First-principles data

| Formula | Space group | System | Theory | Remark | Workfunction [eV] |
|---|---|---|---|---|---|
| Ga2CO | P3m1 | (11-20) surface, 5.0 Å film | PBE+D3(BJ) | doubtful | 4.9 |
| Au3In | I4/mmm | (100) surface, 6.2 Å film | PBEsol | - | 4.7 |